First-principles data

Formula & Space group & Method & Surface energy [J/m2] \\
\hline
V$_{9}$Mn$_{8}$Fe$_{2}$(114) & I4/mmm & r2SCAN & 2.45 \\